{"formula": "cyclo[C(C(CH)(CH3))CCHC(CH3)(O)CHCH](ads) + O(ads) → cyclo[C(C(C)(CH3))CCHC(CH3)(O)CHCH](ads) + OH(ads) on Ru(10-11)", "xc": "r2SCAN+rVV10//rev-vdW-DF2", "remark": "the same calculation in rev-vdW-DF2 missed its lab check", "E_TS − E_IS, with the reactants adsorbed separately as the initial state [eV]": 1.81}